NaAg2SI in No. 127 by r2SCAN+rVV10 → volume 24.2 Å³ per atom
LaZrSi in No. 129 by r2SCAN meta-GGA → largest atomic moment 0.20 μB, magnetisation 0.05 T, size of the spin polarisation at Fermi level 10 %
SrSiO3 in No. 19 by DFT (PBE) → net magnetic moment 0.00 μB per atom
BaTaNbO6 in No. 162 by DFT (PBE) → net magnetic moment 0.00 μB per atom
ScFeC in No. 131 by DFT (PBE) → density 4.77 g/cm³, energy above competing phases 88 meV/atom, cohesive energy 5.91 eV/atom, states at Fermi level 0.47 per eV per atom
RbGdS2 in No. 166 by DFT (PBE) → density 4.49 g/cm³, energy above competing phases -171 meV/atom, cohesive energy 4.51 eV/atom
NaBiSnS4 in No. 62 by r2SCAN meta-GGA → calculated least direct gap 1.53 eV
Ni6Fe3Si3O16 in No. 5 by HSE06 hybrid DFT → volume 9.6 Å³ per atom
LiAg2PS4 in No. 121 by r2SCAN+rVV10 → calculated band gap 0.54 eV
K3Pb2F11 in I4/mmm by r2SCAN meta-GGA → formation energy -2.50 eV per atom
K2Ni3Se4 in No. 70 by DFT (PBE) → net magnetic moment 0.00 μB per atom
RbOH·2H2O in No. 107 by r2SCAN+rVV10 → net magnetic moment 0.00 μB per atom
Na3AgTe2 in R-3c by HSE06 hybrid DFT → calculated band gap 2.58 eV
RbAuS2 in No. 47 by r2SCAN meta-GGA → volume 28.2 Å³ per atom
K4RhO4 in No. 87, compare: mixture by DFT-LDA → volume in LDA 16.70 Å³ per atom, formation energy in LDA -1.399 eV per atom, largest moment on an atom in LDA 1.19 μB
La2I3 in No. 12 by r2SCAN+rVV10 → formation energy -1.42 eV per atom